Compound & Space group & Functional & Remark & Energy of mixing from Au3Cu5 and Ag3Cu5 in the Cmmm structure [meV/atom] \\
\hline
Ag2AuCu5 & Cmmm & PBEsol+D3(BJ) & doubtful: it includes the strain energy of another functional's geometry & -16.11 \\